Computed values

orthorhombic ScGa2AlN4 (#40); HSE; density: 4.684 g/cm^3; mean NN distance: 1.944 Å; unit-cell edge length a: 6.450 Å; unit cell dimension b: 6.450 Å; unit-cell edge length c: 9.117 Å; average distance between Sc and its 4 nearest neighbours: 2.074 Å